Simulation summary

Al2O3 glass, reaction Al-O + HBr → Al-Br + H-O of one molecule with one Al-O bond, at a typical 1.74 Å bond making Al–O–Al angles of 114° and 116°, target Al bonded to 4 O, leaving O to 3 Al by r2SCAN on r2SCAN+rVV10 geometries (remark: barely checked against measurements; a learned potential made the glass; other bonds change too; probably about 0.2 eV too low, to judge by coupled cluster on molecules; the search is unsure in glasses with a metal; the highest of 2 saddles; the attacked bond doesn't fully break; a higher saddle may lie on the way; the search may have missed a lower form) -> TS energy (relative to the isolated molecule and bare glass) 3.19 eV
uncovered (111) face of CoSi2 with a terminal silicon–cobalt–silicon trilayer, C atom (in C5O5W; bonded to O and W; one of 5 alike) of reacted W(CO)6 (split into C5O5W (on Co and Si) and CO (on Co)), at a coverage of 0.91/nm² by RPBE ΔSCF on r2SCAN+rVV10 geometries (remark: its lab check passed, but had no case like this; other products may be lower) -> C 1s BE (vs. EF, one-point calibration to experiment) 285.84 eV
amorphous In-Ga-Zn oxide (In:Ga:Zn = 1:3:6), O atom (bonded to 4 Zn; 2.96 Å from the defect) at an O vacancy holding two H (charge 0; as two H on metals; the missing O was bonded to 1 Ga and 3 Zn; nearest metals Ga at 1.9 Å, Zn at 2.0 Å, Zn at 2.0 Å, Zn at 2.3 Å and Ga at 3.4 Å) by r2SCAN (remark: such values missed their lab check; a learned potential made the glass) -> nuclear quadrupole coupling constant C_Q of ¹⁷O -3.28 MHz, quadrupole asymmetry parameter η 0.20
Ir(CH3C(O)CC(CH3)O)(CO)2 adsorbed on Ir(111) by rev-vdW-DF2 -> length of the longest Ir-C bond within the adsorbed species 2.05 angstrom
PH2* on the Si-terminated RhSi(011) surface (MnP structure type, axes b < a < c) by optB88-vdW//rev-vdW-DF2 (remark: the same calculation in rev-vdW-DF2 missed its lab check) -> reaction energy of formation from gaseous PH3 and gaseous H2 -1.07 eV
unsupported 3-cation-layer HfO2 (110) slab cleaved from the cubic Fm-3m phase, unpassivated, symmetry enforced by HSE06 on r2SCAN+rVV10 geometries (remark: this method missed its lab check; keeps its phase only while its symmetry is held; the k-mesh can miss a band edge) -> average bulk-referenced IP of the two surfaces 6.23 eV
P substituting for Al at the coincidence interface of Al3Sc(111) with Ta-terminated WC-type TaN(0001), one solute atom per 0.87 nm², matched at 1:4 surface cells, rotated by 0°, TaN strained by -1.6% and -1.6% by RPBE (remark: the same calculation in r2SCAN missed its lab check; an idealized interface, with no sites tried inside the TaN; the conductor would break within itself first) -> Δ(2γ_int) per solute atom in the Rice-Wang model, solute on the Al3Sc fracture surface (negative = embrittling) -0.74 eV
2H-aluminum nitride, substitutional Br impurity at the N site (Br_N), charge state +2, free-carrier scattering neglected, defect concentration 1 × 10²⁰ cm⁻³ by r2SCAN + T-matrix and Boltzmann transport (remark: this method missed its lab check on dopants that give free carriers; the defect's scattering is probably a little low) -> average phonon-defect scattering rate at 2 THz 1.3 ns⁻¹, average phonon-defect scattering rate at 3 THz 14 ns⁻¹, average phonon-defect scattering rate at 4 THz 260 ns⁻¹, average phonon-defect scattering rate at 6 THz 110 ns⁻¹, average phonon-defect scattering rate at 8 THz 140 ns⁻¹, average phonon-defect scattering rate at 12 THz 150 ns⁻¹
alpha-Ti [P63/mmc], W on Ti's site by r2SCAN (remark: the same calculation in PBEsol missed its lab check) -> relaxation volume -2.2 Å³, rate of change of formation energy with (001) in-plane biaxial tensile strain 28 meV/%, minimum ∂E_form/∂ε over orientations, uniaxial tension along [100] with lateral relaxation -24 meV/%, rate of change of the formation energy with uniaxial-stress tensile strain along [100], highest value over orientations 25 meV/%
aqueous cleavage of the Si-O bond of Si(OSiH3)2(SiH3)-OSiH3 (a cluster model of silicon's native oxide) by acid hydrolysis with H3O⁺, 3 additional explicit H₂O, etchant at 1 mol L⁻¹, associative reaction path by LC-ωPBE-D3(BJ)/SMD//B3LYP-D4 (remark: this method missed its lab check; probably too high, as the hydronium must stay beside the bond) -> maximum Gibbs energy rise from the reactants or any minimum to a later transition state at 25 °C 96.0 kJ mol⁻¹, log10 of the Eyring rate constant per bond (s⁻¹) at 25 °C and 1 M etchant -4.0
HCl-treated amorphous InGaZnO4 (bare before treatment, 7.7 HCl/nm² adsorbed), removal of one surface atom as GaCl3(g), surface unit cell of 1.16 nm² by r2SCAN+rVV10 (remark: not checked against measurements; a rebuilt layer, which a real surface needn't reach; an upper bound; one patch of a glass that a learned potential made) -> lowest removal energy found among the sites, with any ligands supplied by the surface 4.37 eV
the reaction AlH(CH3)F* → AlH(CH3)* + F* on Al/Rh-terminated RhAl(110) by harmonic transition-state theory on RPBE//rev-vdW-DF2 (remark: the saddle has no imaginary mode on a rigid slab) -> log10(kf/s⁻¹) at 200 °C 2.3, log10(kf/s⁻¹) at 300 °C 4.2, log10(kf/s⁻¹) at 400 °C 5.5, log10 of the reaction probability per gas-surface collision at 300 °C 0.0
clean Mo(110), (diisopropylamino)silane adsorbed on a full inhibitor layer of aniline (bound by aniline → C6H6N* + ½ H2; 2.6 per nm²), less one molecule per cell,, 1.54 nm² surface unit cell by rev-vdW-DF2//r2SCAN+rVV10 (remark: not checked against measurements) -> E_ads of the molecule (negative = bound) -3.15 eV
L10 PdZn by rev-vdW-DF2 (remark: not checked against measurements; counts from a falsely ferromagnetic state of an element) -> E_f -0.6 eV/atom
borophosphosilicate glass (BPSG) with 3 B and 2 P atoms per 14 Si atoms (Si28B6P4O75 cell), one Xe atom, at one supercell's bottleneck, ringed by 5 Si, 2 P and 7 O atoms and centred 0.87 Å from the nearest atom of the empty host, with a closest Xe–O contact of 2.87 Å by r2SCAN+rVV10 (remark: not checked against measurements; the glass is a bond-switching model; bonds of the glass change; counted from a lower form of the glass) -> permeation barrier (highest point on the lowest-barrier path through the glass, relative to the free gas) 1.97 eV, diffusion activation energy ED (maximum along the most favourable pathway through the glass, measured from the most stable site) 2.14 eV, ΔE_ZPE for the barrier to permeation 0.02 eV
F-doped ZnO (P63mc, 6.25% of O sites substituted, 2.6×10²¹ cm⁻³), periodic neutral impurities, r2SCAN lattice of the undoped host by r2SCAN (remark: not checked against measurements) -> change in the Fermi level's height above the CBM on including SOC (rigid bands of the undoped host filled with as many electrons) 0.000 eV
tetragonal dititanium nitride [P42/mnm], interstitial F diffusion, HF/H2 atmosphere with 1 bar of each gas, along the fastest direction [001], extrapolated from the dilute regime assuming no compound forms by PBEsol + harmonic transition-state theory on rescaled r2SCAN geometries and vibrations (remark: not checked against measurements) -> log10 permeability in atoms/(m·s) at 100 °C 12.0, log10 permeability in atoms/(m·s) at 400 °C 14.3, log10 permeability in atoms/(m·s) at 800 °C 15.5
cubic ruthenium [Fm-3m], Ru-site Te at the (111) ISF by PBEsol on rescaled r2SCAN geometries (VASP) (remark: not checked against measurements; the reference site may not be converged) -> E_seg at the site nearest the fault plane, negative for binding 0.810 eV, segregation energy at the lowest-energy site near the fault (negative = bound) -0.027 eV
the gas-phase ion-pair formation e⁻ + C2H3F → C2H3⁺ + F⁻ + e⁻, parent molecule: fluoroethylene by B2GP-PLYP-D3(BJ)//ωB97X-D3(BJ) (remark: not checked against measurements) -> 0 K thermochemical threshold energy 10.47 eV
alpha-quartz silica [P3221], Mg–Sn complex (Mg_Si–Sn_Si), charge -2, atom: Sn with 4 O at 1.87 to 1.96 Å, part of the defect by r2SCAN -> Sn Bader charge q (ground state) 2.43 e
Cd(OH)(g) dissociating to Cd(g) and OH(g) by r2SCAN-D4//ωB97X-D3(BJ) (remark: not checked against measurements) -> bond dissociation energy (BDE) at 0 K 1.50 eV
HfO2:Al (12.5 cat%) in the monoclinic P21/c phase with compensating V_O on 3.12% of sites, cell and ions relaxed to zero stress, single Hf28Al4O62 SQS cell by r2SCAN+rVV10 (remark: not checked against measurements) -> ε∞ (mean) 4.43
Na–Mo pair (neutral atoms, isolated), for the lowest-energy unrestricted determinant found by scalar-relativistic Hartree-Fock (remark: unlike r2SCAN's) -> number of excess majority-spin electrons at a distance of 0.3 Å 3, number of excess majority-spin electrons at a distance of 0.35 Å 3, number of excess majority-spin electrons at a distance of 0.6 Å 3, number of excess majority-spin electrons at a distance of 1.3 Å 5, number of excess majority-spin electrons at a distance of 1.4 Å 5, number of excess majority-spin electrons at a distance of 1.5 Å 5
cubic intermetallic IrAl [Pm-3m], iridium atoms randomly occupying aluminum lattice sites, 6.1 defects per 100 lattice sites, i.e. 12% of the Al sublattice by r2SCAN on PBEsol geometries (remark: a cell changed shape, which a film might not allow) -> electronic density of states at the Fermi energy, N(EF) 0.32 states/(eV atom)